First-principles data

r2SCAN+U gives Fe1 Mg1 O6 Si2 [C2/c, no. 15] a mean spins with what they induce (Fe) of 4 μB.